Computed values

crystal & symmetry & theory & result \\
\hline
triclinic BiV2O6 & P-1, no. 2 & r2SCAN+U & shear modulus 62.6 GPa; Young's modulus 161 GPa; Poisson ratio 0.29; density 6.02 g/cm³; hydrostatic bulk modulus 123 GPa; universal anisotropy index 0.69 \\
Sr2Ca3Sn4 & P21/c & r²SCAN & field gradient Vzz (Sr) 3.40 ×10²¹ V/m²; field gradient's asymmetry (Sr) 0.30; quadrupole coupling size (Sr) 25.0 MHz; highest NQR line (Sr) 4.14 MHz \\
Li3MnCr2S6 & C2/m & HSE06 & computed least direct gap 0.91 eV \\
triclinic C9H11Br2NO2 & P-1, no. 2 & r2SCAN + spin-orbit coupling & valence spin splitting 0.00 meV; valence spin splitting coefficient α 0.00 eV Å; conduction spin splitting 0.00 meV; conduction spin splitting coefficient α 0.00 eV Å \\
tetragonal Ti2MnNiPt2Al2 & P-4m2, no. 115 & r²SCAN & bulk modulus 201 GPa \\
La2MgNi & P4/mmm & r²SCAN & plasma frequency 3.93 eV; rms Fermi velocity 4.70 ×10⁵ m/s; resistivity times mean free path 15.8 ×10⁻¹⁶ Ω m²; lowest plasma frequency 3.30 eV; highest plasma frequency 4.21 eV; resistivity times mean free path along best axis 13.6 ×10⁻¹⁶ Ω m² \\
Tl4PbTe3 & I4/mcm & r2SCAN+rVV10 & hole mass (in the ab plane) 0.28 m_e; hole mass (along c) 0.19 m_e \\
tetragonal Y15C19 & P4/mnc, no. 128 & r²SCAN & formation energy -0.5 eV per atom \\
cubic Fe2NiSi & F-43m, no. 216 & r²SCAN & computed band gap 0.0 eV \\
triclinic In3Ga2Sn3 & P-1, no. 2 & r²SCAN & volume 26 Å³ per atom \\
tetragonal Ca5CuAg4 & P4/mmm, no. 123 & r²SCAN & unscreened plasma energy of free electrons 6.25 eV; lowest plasmon 10.26 eV; plasmonic quality −ε1/ε2 at 633 nm 1.1; sunlight absorbed by an opaque piece 29 %; daylight through a 10 nm film 51 %; width of hyperbolic range 0.00 eV \\
orthorhombic ScCoGe2 & Pbam, no. 55 & r²SCAN & formation energy -0.5 eV per atom \\